β-silicon nitride [#176], V_Si, charge -3, spin 1/2, about Cs symmetry, nucleus: N with 2 Si at 1.62 Å, 3.04 Å from the atom with the most spin, mean of 2 alike / hybrid DFT (HSE06) / ¹⁴N A-tensor eigenvalue of smallest magnitude: 3.36 MHz / ¹⁴N HFC principal value Aii (second largest in magnitude): 3.42 MHz / largest-magnitude principal value of the ¹⁴N hyperfine tensor: 6.91 MHz / core-polarization contribution to the ¹⁴N isotropic hyperfine coupling constant: -0.97 MHz